Calculated properties

Compound	Case	Theory	Remark	Stable charge across the gap of bixbyite In2O3 [e]
an O vacancy with added 2 H near the interface of amorphous Al2O3 on bixbyite In2O3(001)	1.9 Å into the amorphous Al2O3 from interface 1	HSE	one site in one model; shallow levels aren't counted; the passivant doesn't stay bonded at the defect; includes a wider rearrangement of the stack	4